DFT results

Formula  System  Theory  Remark  Result
outward diffusion of B at the Ni/Si-terminated NiSi(111) surface  axes b < a < c, 1.3 B atoms/nm², from its most stable site up to 2.15 Å deep to that on the surface  RPBE + harmonic transition-state theory on rescaled rev-vdW-DF2 geometries and vibrations  not checked against measurements; almost no barrier, so only a formal rate  log10 of the rate constant in s⁻¹ (200 °C) 12.7; log10 of the rate constant in s⁻¹ (300 °C) 12.7; log10 of the rate constant in s⁻¹ (400 °C) 12.7
a-SiCN:H (21 at.% H, Si46N32C26H28)  reaction Si-H + H2O → Si-OH + H2 of one molecule with one Si-H bond, at one 1.49 Å Si–H bond selected for a low transition-state energy, attacked Si coordinated by 1 H, 1 N and 2 C, leaving H by 1 Si  transition-state theory on r2SCAN+rVV10  not checked against measurements; the glass is a bond-switching model; other bonds change too; this glass's gap and easiest reactions may be those of defects; no tunnelling or back reaction  log10 of the rate constant in s⁻¹ (once the molecule is beside the bond, 400 °C) -0.9; log10 of the rate per bond in s⁻¹ (in equilibrium with the gas at 1 bar, 400 °C) -2.4; log10 of the rate constant in s⁻¹ (once the molecule is beside the bond, 900 °C) 4.6; log10 of the rate per bond in s⁻¹ (in equilibrium with the gas at 1 bar, 900 °C) 0.8